Computed values

The (N_C–Oᵢ) defect complex in 4H-silicon carbide (P6₃mc, hexagonal) (4H polytype, charge 0, spin 1/2, on the quasi-cubic site of C, about Cs symmetry, nucleus: C with 4 Si at 1.88 to 1.91 Å, 3.51 Å from the atom with the most spin, mean of 2 alike) was studied in PBEsol on HSE06 geometries (remark: this charge is never the stable one), where its A_iso(¹³C) equals 22.4 MHz, its dipolar part of the ¹³C hyperfine interaction, (A∥ − A_iso)/2 equals 0.22 MHz and its Voronoi atomic spin population ρ equals 0.005 electrons.